Calculated properties

hexagonal Nb$_{12}$Al$_5$SiC$_6$ in No. 189 by WC (remark: doubtful: it includes the strain energy of another functional's geometry) => ΔH$_{mix}$ relative to Nb$_2$AlC (P63/mmc) and Nb$_2$SiC (P63/mmc) 5.259 meV/atom